First-principles data

| compound | symmetry | functional | ΔEf [eV per atom] |
|---|---|---|---|
| SnAg2CaTe4 | I-42m, tetragonal | PET-OMAD-S (machine-learned potential) | -0.4 |